A Zn atom (neighbours O at 1.90, 1.94, 2.01 and 2.04 Å; nearest metal In at 3.08 Å; 3.99 Å from the defect) at an O vacancy holding one H (charge 0; as H on metal; the missing O was bonded to 3 In; nearest metals In at 2.3 Å, In at 2.3 Å, In at 3.0 Å, Zn at 3.2 Å and Ga at 3.2 Å) in low-density a-InGaZnO4 model with ρ = 4.75 g·cm⁻³ was studied in HSE06 on r2SCAN geometries (remark: a learned potential made the glass; this form is never the stable one in HSE06), where its s-orbital spin population in the atom's PAW sphere equals 0.001 electrons, its spin-up minus spin-down p occupancy of the atom's PAW sphere equals 0.001 electrons and its d-orbital spin population in the atom's PAW sphere equals 0.002 electrons. A Ga atom (neighbours O at 1.86, 1.88, 1.90, 1.97 and 2.00 Å; nearest metal Ga at 2.85 Å; 5.46 Å from the defect) at an O vacancy (charge +1; the missing O was bonded to 1 In and 2 Ga; nearest metals In at 2.1 Å, Ga at 2.2 Å, Ga at 2.4 Å, Ga at 2.8 Å and Ga at 2.8 Å) in amorphous indium gallium oxide with an atomic In:Ga ratio of 1:5 was studied in DFT (r2SCAN) (remark: a learned potential made the glass; this form is never the stable one in HSE06), where its s-orbital spin population in the atom's PAW sphere equals 0.003 electrons, its spin-up minus spin-down p occupancy of the atom's PAW sphere equals 0.002 electrons and its d-orbital spin population in the atom's PAW sphere equals 0.001 electrons. An In atom (neighbours O at 2.10, 2.16, 2.21, 2.33 and 2.41 Å; H at 1.93 Å; nearest metal Zn at 2.85 Å; 1.93 Å from the defect) at an O vacancy holding one H (charge 0; as H on metal; the missing O was bonded to 2 In and 1 Zn; nearest metals In at 1.9 Å, Zn at 2.0 Å, In at 2.5 Å, Ga at 3.3 Å and In at 3.5 Å) in a-InGaZnO (In:Ga:Zn = 3:1:1) was studied in LAK on r2SCAN geometries (remark: a learned potential made the glass; it may ionize in a larger cell; this form is never the stable one in HSE06), where its s-orbital spin population in the atom's PAW sphere equals 0.007 electrons, its spin-up minus spin-down p occupancy of the atom's PAW sphere equals 0.009 electrons and its d-orbital spin population in the atom's PAW sphere equals 0.003 electrons. An H atom (neighbours Ga at 1.62 Å (which has 3 O), Ga at 1.88 Å (4 O); nearest O at 2.54 and 2.65 Å) at an O vacancy holding one H (charge 0; as H on metal; the missing O was bonded to 3 Ga and 1 Zn; nearest metals Ga at 1.7 Å, Ga at 1.9 Å, Ga at 2.5 Å, Zn at 2.7 Å and Ga at 3.6 Å) in amorphous In-Ga-Zn oxide (In:Ga:Zn = 1:4:1) was studied in DFT (r2SCAN) (remark: a learned potential made the glass; it may ionize in a larger cell; this form is never the stable one in HSE06), where its s-orbital spin population in the atom's PAW sphere equals 0.003 electrons.